DFT results

1. Al on Zr's site in a stack of orthorhombic Hf0.5Zr0.5O2 between TiN(111) electrodes with 5.6 more O per nm², 3.1 Å from the electrode's outer plane at interface 2, in the orthorhombic Hf0.5Zr0.5O2, at a site bonded to 6 O, 6.3×10¹³ per cm²: r2SCAN (remark: one site in one model; not checked against measurements) E<sub>form</sub> at the electrode's E<sub>F</sub>, chemical potentials from fcc Al and hcp Zr 0.69 eV
2. gaseous Sn(nBu)Cl3, name: butyltrichlorotin: ωB97M-V//ωB97X-D3(BJ) weight of Cl-centered 3p orbitals in the relaxed anion's excess-electron orbital 36 %, weight of Sn-centered 5s orbitals in the relaxed anion's excess-electron orbital 28 %, weight of Sn-centered 5p orbitals in the relaxed anion's excess-electron orbital 24 %, weight of C-centered 2p orbitals in the relaxed anion's excess-electron orbital 6 %, excess-electron orbital RMS radius (optimised anion) 2.3 Å
3. YCu<sub>2</sub>Si<sub>2</sub> [I4/mmm], r2SCAN structure: r2SCAN + Boltzmann transport with a constant mean free path (remark: this method missed its lab check) low-field ordinary Hall constant at 295 K for a field applied along the a direction (positive if hole-like) 3.72 ×10⁻¹⁰ m³/C, low-field ordinary Hall coefficient R<sub>H</sub> at 295 K for B ∥ c 2.44 ×10⁻¹⁰ m³/C, orientation-averaged normal Hall coefficient at 295 K (low field, negative for n-type conduction) 3.29 ×10⁻¹⁰ m³/C
4. In-Ga-Zn oxide (amorphous, 3:2:1 metal atomic ratio), O atom (bonded to 1 In and 2 Ga; 3.56 Å from the defect) at an O vacancy holding one H (charge -1; as H on metal; the missing O was bonded to 2 In and 1 Zn; nearest metals In at 2.0 Å, Zn at 2.3 Å, In at 2.5 Å, Ga at 2.8 Å and Ga at 3.4 Å): r2SCAN (remark: not checked against measurements; a learned potential made the glass; it may ionize in a larger cell; metals trap two of the electrons, and in HSE06 such forms are almost never as stable as charge +1; without the cell's charged background, about 0.2 eV higher per unit of positive charge; with the core hole its sign may differ) O 1s binding energy shift without final-state effects, relative to the O average in the defect-free film -0.43 eV, defect-induced initial-state shift in the O 1s binding energy of the same atom 0.05 eV